DFT results

Formula  Space group  System  Method  Remark  Result
ordered LiCl0.5Br0.5  Amm2  -  DFT-PBEsol  -  formation energy from the elements -1.68 eV/atom
BVO4  I-4  uniaxially strained by +1.6% along [110]  DFT-PBEsol  -  lowest zone-center optical phonon frequency (negative if imaginary) 63.58 cm^-1; mean electronic dielectric constant ε_∞ 3.527; mean long-wavelength refractive index 1.878
Al5As2Sb3  I-4m2  +1.5% biaxial strain in the (001) plane  SevenNet-l3i5 (machine-learned potential)  -  cell volume per atom 28.2 A^3/atom
ZrP2S6  Fdd2  -  PET-MAD-S 1.6 (machine-learned potential)  -  G_H 4.75 GPa; Young's modulus E in the Hill approximation 12.50 GPa; Voigt-Reuss-Hill Poisson ratio ν_VRH 0.316; longitudinal sound velocity v_l (polycrystalline) 2.785 km/s; v_t (polycrystal) 1.444 km/s; Debye temperature from elastic wave velocities 158.5 K
SrPbBr4  P4/nmm  -  PBEsol+D3(BJ)  doubtful: it includes the strain energy of another functional's geometry  formation energy from the elements -1.63 eV/atom
Hf2TiVO8  P2/m  under +4.5% shear between [001] and [010]  WC  -  net magnetization 0.08 μB/atom
cubic potassium hexabromostannate(IV)  -  ε_biax = +0.75% in the (001) plane  MACE-MPA-0+D3(BJ) (machine-learned potential)  -  cell volume per atom 32.6 A^3/atom
ReSTe  P63mc  constrained to the WSTe lattice  rev-vdW-DF2  -  D(E) averaged from about 0.2 eV below to about 0.2 eV above E_F 0.791 states/eV per atom
BiMnO3  R3  -  DFT-PBE  not the ground state  formation energy from the elements -1.36 eV/atom
MoNbS3Se  Pm  -  r2SCAN+rVV10  -  average Nb-site bond length (6 nearest neighbors) 2.478 Å
Ba3Bi2O6  I4/mmm  -  MACE-MPA-0 (machine-learned potential)  -  G_H 34.48 GPa; Young's modulus E in the Hill approximation 88.36 GPa; stiffness matrix element C11 143.3 GPa; stiffness matrix element C12 54.03 GPa; stiffness matrix element C13 28.50 GPa; stiffness matrix element C33 109.6 GPa
fluorite-type Al2Cu  -  -  DFT-PBEsol  -  D(E) averaged from about 0.2 eV below to about 0.2 eV above E_F 0.281 states/eV per atom; average Fermi velocity 11.47 10⁵ m/s
ZrSiC2  P3m1  -  PET-OMat-S (machine-learned potential)  -  formation energy from the elements -0.06 eV/atom
ordered PtGe0.25Si0.75  Pm  -  PET-OMat-S (machine-learned potential)  -  formation energy from the elements -0.61 eV/atom
MgCd2ZnO4  Pm  uniaxially strained by +3% along [001]  DFT-PBEsol  -  elastic strain energy 2.927 meV per atom; uniaxial stress (+ tensile, − compressive) 2.059 GPa
Sc4InN5  R-3m  +3% biaxial strain in the (0001) plane, other dimensions held  PET-OMat-S (machine-learned potential)  -  elastic strain energy 29.82 meV per atom; half-trace of the in-plane stress tensor (compression negative) 12.73 GPa